Simulation summary

Within r²SCAN, TiFeCo<sub>4</sub>Si<sub>2</sub> (space group #123) is found to have a computed band gap of 0.00 eV.
Within r²SCAN+rVV10, HP-LaPtSn is found to have a computed band gap of 0.00 eV.
Within GW (G₀W₀@r²SCAN), CdZn2Te2S (space group Cmc21) (start: r²SCAN) is found to have a computed band gap of 2.45 eV.
Within HSE06, RbCdGeAs<sub>2</sub> (space group #2) is found to have a computed band gap of 1.35 eV.
Within r²SCAN, La<sub>2</sub>Pd<sub>5</sub>Cu<sub>5</sub> (space group #47) is found to have a computed band gap of 0.00 eV.
Within HSE06, HgAlI<sub>4</sub> (space group #2) is found to have a computed band gap of 2.82 eV.
Within GW (G₀W₀@r²SCAN), Na2AsS3 (space group C2/m) (start: r²SCAN) is found to have a computed band gap of 3.94 eV.
Within HSE06 with spin-orbit coupling, stannite Cu₂HgSnTe₄ is found to have a computed band gap of 0.11 eV.
Bi3ScO6 (space group R-3) was studied in DD-r²SCANH with spin-orbit coupling, where its computed band gap equals 3.36 eV.
Within HSE06, ZrOS (space group P213) is found to have a computed band gap of 3.55 eV.
defect chalcopyrite CdGa<sub>2</sub>Se<sub>4</sub> (space group #82) was studied in an optimally tuned hybrid with spin-orbit coupling, where its computed band gap equals 2.70 eV. Experiment gives it a band gap of 2.43 eV (defect chalcopyrite, 298 K).
Within r²SCAN, CoSc3O7 (space group Amm2) is found to have a computed band gap of 0.00 eV.
LaY<sub>7</sub>O<sub>12</sub> (space group #15) was studied in HSE06, where its computed band gap equals 5.60 eV.
ZnBe3Te4 (space group I-42m) was studied in HSE06, where its computed band gap equals 2.72 eV.
Sc<sub>4</sub>Hf<sub>3</sub>O<sub>12</sub> (space group #2) was studied in HSE06, where its computed band gap equals 5.99 eV.
Within HSE06, Sc<sub>2</sub>Ge<sub>2</sub>O<sub>7</sub> (space group #2) is found to have a computed band gap of 5.71 eV.
SmGaTe<sub>2</sub> (space group #166) was studied in HSE06 (remark: 4f levels left out), where its computed band gap equals 0.34 eV.
Mg2ZnTe3 (space group Cc) was studied in an optimally tuned hybrid with spin-orbit coupling, where its computed band gap equals 3.37 eV.
AgZn<sub>2</sub>InTe<sub>4</sub> (space group #82) was studied in HSE06, where its computed band gap equals 1.34 eV.
Ag<sub>4</sub>CdSi<sub>2</sub>S<sub>7</sub> (space group #9) was studied in DD-RSH-CAM with spin-orbit coupling, where its computed band gap equals 2.89 eV.
Hg<sub>3</sub>In (space group #21) was studied in r²SCAN+rVV10, where its computed band gap equals 0.00 eV.
Within evGW0, zinc-blende BP (space group #216) is found to have a computed band gap of 2.22 eV. Measurements on it find a band gap of 2.0 eV (zinc blende).
Within r²SCANh, Sn<sub>15</sub>TaTe<sub>16</sub> (space group #160) is found to have a computed band gap of 0.26 eV.
CrHf<sub>15</sub>O<sub>32</sub> (space group #1) was studied in HSE06, where its computed band gap equals 2.92 eV.